Calculated properties

With DFT-PBE, we obtain for the (11-20) face of rhombohedral AuSbTe2 (R3m) (film thickness 8.3 Å) a near-Fermi-level density of states (DOS, window half-width ≈ 0.2 eV) of 0.582 states/eV per atom.
Calculations on the (100) surface of CuNiAl (I4mm) (7.4 Å film) with DFT-PBE (remark: doubtful) yield a near-Fermi-level density of states (DOS, window half-width ≈ 0.2 eV) of 0.614 states/eV per atom.